Calculated properties

r²SCAN + T-matrix and Boltzmann transport run on 3C-SiC in F-43m, Zr on Si's site, neutral, 1e20 defects/cm³, 300 K, relaxation-time approximation (remark: this method missed its lab check; may not be converged in the phonon mesh) finished: phonon frequency (below which 50% of the heat is carried) = 2.1 THz, phonon mean free path (below which 50% of the heat is carried) = 1900 nm